First-principles data

With TASK, we obtain for RbLi₂BrCl₂ in Immm, No. 71 an average electron effective mass of 0.46 m0. Calculations on Cu₂HgSiSeS₂Te in Cm, No. 8 (uniaxial [001] strain of +2%) with r2SCAN+D3(BJ)+SOC (remark: doubtful) yield a direction-averaged hole mass mh (harmonic mean) of 0.806 m0.